Computed values

Compound, Space group, System, Theory, Remark, Result
orthorhombic CsH₂I, Pmmn, -, DFT-HSE06, -, computed band gap 5.49 eV
In2As2STe5, R3m, -, DFT (LDA), -, shear modulus (Hill average) 14.04 GPa; Young's modulus (Hill average) 37.92 GPa; elastic constant C11 86.96 GPa; elastic constant C12 36.23 GPa; elastic constant C13 31.55 GPa; elastic constant C33 40.44 GPa
In4B2As3Sb3, P3m1, on the lattice of Ga4B2As3Sb3, DFT-r2SCAN, without LO-TO splitting, highest zone-center phonon frequency 670 cm⁻¹
InAl2NAs2, P3m1, -0.5% biaxial strain in the (0001) plane, DFT-PBEsol, -, lowest optical phonon at the zone centre (negative if imaginary) 51.41 cm⁻¹